First-principles data

* C2H5N3O3 in Cc, No. 9: HSE06+D3(BJ) electron band mass 2.05 m0
* Mo3InC2 in P63/mmc, No. 194: vdW-DF2 calculated bandgap energy 0.00 eV
* GaIn5As3Sb3 in Pmm2: PET-OMat-S (machine-learned potential) average volume per atom 31.9 Å^3/atom
* FePdP in P4/nmm, No. 129: HSE12s calculated bandgap energy 0.00 eV
* CaAu2Sn7 in I4/mmm, No. 139: MS-B86bl N(E) within ~0.2 eV of EF 0.443 states/eV per atom
* CoRh3Bi4P4 in P1, No. 1, under biaxial strain of -1% in the (100) plane: PBEsol average volume per atom 18.5 Å^3/atom
* Hf3MnPd12 in P4/mmm, No. 123: rMS-RPBEl N(E) within ~0.4 eV of EF 0.399 states/eV per atom, electron spin polarization in an energy window around EF 7.03 %, highest spin magnetic moment among all atomic sites 4.172 μ_B
* NbVBr6 in Fm-3m, No. 225, at 1 gigapascals: TM magnetic moment per atom 0.25 μB/atom
* Ru7Co in R-3m: PBEsol magnetic moment per atom 0.21 μB/atom
* CeRu2BP in Cmcm, No. 63: r2SCAN Debye temperature from elastic constants 388.8 K
* NiAu2 in Cmmm, No. 65, Amm2 configuration: PBEsol (remark: doubtful: it relaxed to a cell whose proportions differ from the given one's by over 8%) calculated bandgap energy 0.00 eV
* Cd2Al2S2Se3 in P-3m1, No. 164: r2SCAN (remark: doubtful: it includes the strain energy of another functional's geometry) E_form -0.92 eV atom⁻¹
* MoTe2, atomically thin sheet, under an in-plane biaxial strain of +3.2%: r2SCAN (remark: doubtful: the average over energy may be far from the value at the Fermi level itself, and can even change the other way) N(E) within ~0.2 eV of EF 0.189 states/eV per atom
* FeO in P63/mmc, No. 194, parallel spin alignment: PBEsol+SOC magnetic moment per atom 2.00 μB/atom
* HgGa4As4S in R3m, No. 160, under biaxial strain of -2.4% in the (10-10) plane: r2SCAN average volume per atom 22.6 Å^3/atom
* CdBH5 in C2/c, No. 15: PBEsol electron band mass 0.54 m0
* Hf2MoCo6Al3 in P4/mmm, +1.2% biaxial strain in the (001) plane: PBEsol N(E) within ~0.4 eV of EF 0.670 states/eV per atom, electron spin polarization in an energy window around EF 4.75 %, highest spin magnetic moment among all atomic sites 1.214 μ_B, strain-induced change in total energy 2.922 meV/atom, avg. in-plane stress (+ = tension) 3.094 GPa
* Ni3Au in Pm-3m: MACE-MPA-0 (machine-learned potential) G_VRH 75.77 GPa, polycrystalline Young's modulus (Hill) 198.4 GPa, c11 234.2 GPa, c12 142.8 GPa, c44 106.3 GPa, isotropic Poisson ratio (VRH) 0.309
* Rb2CaMgSb2 in P-4m2: LDA electron band mass 0.16 m0
* In7GaSe4S4 in P3m1, No. 156, at 1 gigapascals: r2SCAN+D3(BJ) average volume per atom 26.5 Å^3/atom
* PbCd3S3Se in R3m, No. 160: PET-OMAD-S (machine-learned potential) (remark: without LO-TO splitting) highest optical phonon frequency at Γ 291 cm^-1
* Sr2Zn2As3 in C2/m, No. 12: r2SCAN E_form -0.96 eV atom⁻¹
* rutile MgF2 in P42/mnm: PBEsol+D3 min. optical phonon freq. at Γ (imag. as negative) 71.00 cm^-1
* Cd6LaSc in P4/mmm, +0.8% biaxial strain in the (001) plane: PBEsol N(E) within ~0.2 eV of EF 0.404 states/eV per atom, strain-induced change in total energy 0.516 meV/atom, avg. in-plane stress (+ = tension) 0.416 GPa